Computed values

amorphous In-Ga-Zn oxide (In:Ga:Zn = 2:1:3), O atom (bonded to 2 In, 1 Ga and 1 Zn at 1.91 to 2.27 Å), defect-free, quenched sample 2
functional: LAK on r2SCAN geometries
remark: such values missed their lab check; a learned potential made the glass
quadrupole coupling C_Q of ¹⁷O: 2.35 MHz